Calculated properties

We ran HSE06 hybrid DFT on Sr₂RuZnO₆ in C2/m, No. 12 and found that its total magnetic moment per atom is 0.2 μB per atom.
When Tl₄MnSnF₁₂ in R3̄m, No. 166 (under 2 GPa pressure) is calculated with DFT (PBEsol), the total magnetic moment per atom is 0.2 μB per atom.
When Sn2VSSe5 in P3m1 is calculated with r2SCAN+D3(BJ), the total magnetic moment per atom is 0.1 μB per atom.
When Co3AgAl4 in P3m1 is calculated with r2SCAN+rVV10, the total magnetic moment per atom is 0.6 μB per atom.